Computed values

reaction of GaHF2 with H2 to form GaH2F and HF in the gas phase by ωB97X-D3(BJ) -> reacting Ga-F bond length in reactant 1 1.74 angstrom, Mayer bond order (MBO) of the reactive Ga–F bond in the first reactant 1.01, Ga partial charge in the first reactant (Hirshfeld scheme) 0.68 e, second-reactant H-H bond length for the bond that reacts 0.76 angstrom, MBO of the reacting H–H bond in reactant 2 1.00